{"formula": "Cd4Hg2S3Te3", "sg": "Cm", "xc": "PET-OMAD-S (machine-learned potential)", "volume [Å3/atom]": 29.3}
{"formula": "tetragonal Zn2GaPN4", "sg": "I-4", "xc": "HSE06", "theoretical smallest direct gap [eV]": 4.461, "hole eff. mass (directional harmonic avg.) [m_e]": 0.965}
{"formula": "tetragonal CsCaCl3", "sg": "P4/mbm", "xc": "HSE06", "theoretical smallest direct gap [eV]": 6.976}
{"formula": "tetragonal W2SiP", "sg": "P4mm", "xc": "r2SCAN", "remark": "without LO-TO splitting", "highest-frequency Γ mode without LO–TO splitting [cm^-1]": 378}